Calculations on the reaction Al(CH3)2Cl* → Al(CH3)Cl* + CH3* on Al/Co-terminated CoAl(110) precovered with 1.9 (EtCp) per nm² (simulation cell of 1.6 nm² in the surface plane) with rev-vdW-DF2 (remark: this method missed its lab check on clean surfaces' barriers; the clean surface's value is doubtful; the clean surface's cell may differ in width) yield a transition-state energy relative to that on the clean surface, both referenced to the gas phase of 0.10 eV.
Calculations on IrF* → Ir* + F* on O-precovered Ir(211) (11.0 O/nm²) (simulation cell of 1.09 nm² in the surface plane) with RPBE//rev-vdW-DF2 (remark: the barrier may be too high, as the path starts above the reactants' lowest state; the layer rearranges into a higher form than its reference, and a lower one may exist; the search may have missed a lower arrangement of the layer) yield a transition-state energy relative to that on the clean surface, both referenced to the gas phase of 1.59 eV.
Calculations on the reaction Mo(C6H6)* → Mo* + C6H6* on Mo(110) precovered with 10.7 O per nm² (1.12 nm² cell) with rev-vdW-DF2 (remark: this method missed its lab check on clean surfaces' barriers; the layer has a lower arrangement that the search missed; the clean surface was searched harder than the layer; only an estimate, as no saddle converged; it binds differently on the clean surface) yield a transition-state energy relative to that on the clean surface, both referenced to the gas phase of 2.49 eV.
With optB88-vdW//rev-vdW-DF2, we obtain for the reaction Co(cyclo[CCHCHCHCH])* → Co* + cyclo[CCHCHCHCH]* on Co/Si-terminated CoSi(100) precovered with 15.4 Si per nm² (simulation cell of 1.17 nm² in the surface plane) (remark: the same calculation in rev-vdW-DF2 missed its lab check on clean surfaces' barriers; the barrier may be too high, as the path starts above the reactants' lowest state; the saddle has no imaginary mode on a rigid slab; the clean surface's value is doubtful) a transition-state energy relative to that on the clean surface, both referenced to the gas phase of -0.75 eV.
With RPBE//rev-vdW-DF2, we obtain for the reaction Ru(CH2CHCHCH2)(PhEt)* → Ru(CH2CHCHCH2)* + PhEt* on Ru(0001) precovered with 0.6 PhEt per nm² (1.59 nm² cell, PhEt: ethylbenzene) (remark: the clean surface was searched harder than the layer) a transition-state energy relative to that on the clean surface, both referenced to the gas phase of 0.83 eV.
Calculations on SiH4* → SiH3* + H* on Si-terminated C54-TiSi2(111) with 17.6 Ti/nm² preadsorbed (simulation cell of 1.36 nm² in the surface plane) with RPBE//rev-vdW-DF2 (remark: the program warned about an electronic state; the saddle is mainly another motion than the bond's breaking; the clean surface's value is doubtful; it binds differently on the clean surface) yield a transition-state energy relative to that on the clean surface, both referenced to the gas phase of -0.17 eV.
Calculations on the loss of one H atom from adsorbed HCOOH to the Rh(111) surface, leaving HCOO* and H*, at a carbon precoverage of 4.0 atoms per nm² (simulation cell of 1.01 nm² in the surface plane) with r²SCAN+rVV10//rev-vdW-DF2 (remark: the same calculation in rev-vdW-DF2 missed its lab check on clean surfaces' barriers; the slab's lower magnetic state isn't used; the clean surface's value is doubtful) yield a transition-state energy relative to that on the clean surface, both referenced to the gas phase of 0.23 eV.
With rev-vdW-DF2, we obtain for the reaction CHCC* → CH* + C2* on Si-terminated CoSi2(111) precovered with 8.1 O per nm² (1.12 nm² cell) (remark: this method missed its lab check on clean surfaces' barriers; the layer has a lower arrangement that the search missed; the barrier may be too high, as the path starts above the reactants' lowest state; the surface itself rearranges; counts from the reactant's rearranged layer; the top may be too high, as its layer is in a higher form than the reactant's; the search may have missed a lower arrangement of the layer; may include a further rebuilding of the surface) a transition-state energy relative to that on the clean surface, both referenced to the gas phase of -0.70 eV.
Calculations on the reaction Cu(acac)2* → Cu(CH3C(O)CHC(CH2)O)(acac)* + H* on Al-terminated θ-CuAl2(001) precovered with 15.9 Al per nm² (1.83 nm² cell, acac: acetylacetonate) with r²SCAN+rVV10//rev-vdW-DF2 (remark: the same calculation in rev-vdW-DF2 missed its lab check on clean surfaces' barriers; the clean surface was searched harder than the layer) yield a transition-state energy relative to that on the clean surface, both referenced to the gas phase of 0.26 eV.
With optB88-vdW//rev-vdW-DF2, we obtain for the decomposition of SiHCl3* to SiCl3* + H* over silicon-terminated tetragonal MoSi2(112) with preadsorbed oxygen (12.1 atoms/nm²) (simulation cell of 1.24 nm² in the surface plane) (remark: the same calculation in rev-vdW-DF2 missed its lab check on clean surfaces' barriers; the layer has a lower arrangement that the search missed; the surface itself rearranges; may include a further rebuilding of the surface; only an estimate, as no saddle converged; it binds differently on the clean surface) a transition-state energy relative to that on the clean surface, both referenced to the gas phase of 0.24 eV.
With optB88-vdW//rev-vdW-DF2, we obtain for the reaction ScCl* → Sc* + Cl* on Al/Sc-terminated Al3Sc(111) precovered with 12.1 N per nm² (simulation cell of 1.16 nm² in the surface plane) (remark: the same calculation in rev-vdW-DF2 missed its lab check on clean surfaces' barriers; the layer has a lower arrangement that the search missed; the barrier may be too high, as the path starts above the reactants' lowest state; the surface itself rearranges; the layer rearranges into a higher form than its reference, and a lower one may exist; may include a further rebuilding of the surface) a transition-state energy relative to that on the clean surface, both referenced to the gas phase of -2.33 eV.
With RPBE//rev-vdW-DF2, we obtain for the reaction Ni(acac)* → Ni* + acac* on Al/Ni-terminated NiAl(110) precovered with 12.8 Al per nm² (0.94 nm² cell, acac: acetylacetonate) (remark: it binds differently on the clean surface) a transition-state energy relative to that on the clean surface, both referenced to the gas phase of -2.12 eV.
Calculations on the reaction dmap* → CH3N(CH3)CH2C(CH3)O* + H* on Ni/Si-terminated NiSi(111) precovered with 10.4 O per nm² (1.16 nm² cell, dmap: 1-dimethylamino-2-propoxide) with r²SCAN+rVV10//rev-vdW-DF2 (remark: the same calculation in rev-vdW-DF2 missed its lab check on clean surfaces' barriers; the layer has a lower arrangement that the search missed; the surface itself rearranges; the layer rearranges into a lower form than its reference; the search may have missed a lower arrangement of the layer; may include a further rebuilding of the surface) yield a transition-state energy relative to that on the clean surface, both referenced to the gas phase of -0.07 eV.